DFT results

orthorhombic Pb2ZrSnO6 in Amm2 by GGA-PBEsol -> m_e* 0.46 m₀
tetragonal SrCaRu2O6 in I-42m, -0.5% (001) biaxial strain by GGA-PBE -> out-of-plane strain normal to (001) 0.387 %
moissanite-6H (silicon carbide), +2.4% (11-20) biaxial strain by GGA-PBEsol (remark: doubtful) -> elastic strain energy 19.66 meV per atom
monoclinic SnGe2STe2 in Cm, +2% uniaxial deformation along [010], cell otherwise fixed by MACE-MPA-0 (machine-learned potential) -> elastic strain energy 2.218 meV per atom, applied uniaxial stress (σ > 0 for tension) 1.253 GPa